r2SCAN with spin-orbit coupling predicts that Ba2PbO3 [P2] has a r2SCAN spin splitting at the valence band maximum of 56 meV, a Rashba parameter at the VBM (r2SCAN) of 0.53 eV Å, a uniaxial share of the spin texture around the valence band maximum, calculated with r2SCAN of 95 %, an overall single-axis fraction of the VBM spin texture (r2SCAN) of 95 % and a r²SCAN spin-splitting energy ΔE at the CBM of 112 meV. r2SCAN with spin-orbit coupling predicts that AsTeI [P21/m] has a r2SCAN spin splitting at the valence band maximum of 0.000 meV, a Rashba parameter at the VBM (r2SCAN) of 0.00 eV Å, a r²SCAN spin-splitting energy ΔE at the CBM of 0.000 meV, a r2SCAN Rashba coefficient α_R at the CBM of 0.00 eV Å and a valley splitting Δ_v of the valence band edge at the r²SCAN level of 0.000 meV. r2SCAN with spin-orbit coupling gives TlCuThTe3 [Cmcm] a r2SCAN spin splitting at the valence band maximum of 0.000 meV, a Rashba parameter at the VBM (r2SCAN) of 0.00 eV Å, a r²SCAN spin-splitting energy ΔE at the CBM of 0.000 meV, a r2SCAN Rashba coefficient α_R at the CBM of 0.00 eV Å and a valley splitting Δ_v of the valence band edge at the r²SCAN level of 0.000 meV. r2SCAN with spin-orbit coupling predicts that Bi2InAlSe6 [R3m] has a r2SCAN spin splitting at the valence band maximum of 137 meV, a Rashba parameter at the VBM (r2SCAN) of 1.14 eV Å, a uniaxial share of the spin texture around the valence band maximum, calculated with r2SCAN of 50 %, an overall single-axis fraction of the VBM spin texture (r2SCAN) of 50 % and a r²SCAN spin-splitting energy ΔE at the CBM of 181 meV. r2SCAN with spin-orbit coupling predicts that Hf2N2Se [P6_3/mmc] has a r2SCAN spin splitting at the valence band maximum of 0.000 meV, a Rashba parameter at the VBM (r2SCAN) of 0.00 eV Å, a r²SCAN spin-splitting energy ΔE at the CBM of 0.000 meV, a r2SCAN Rashba coefficient α_R at the CBM of 0.00 eV Å and a valley splitting Δ_v of the valence band edge at the r²SCAN level of 0.000 meV.